Nb5Se2 in #139
functional: GFN1-xTB (tight binding)
remark: doubtful: it relaxed to a cell whose proportions differ from the given one's by over 8%
frequency of the lowest Γ-point optical mode (negative values denote imaginary frequencies): 52.33 1/cm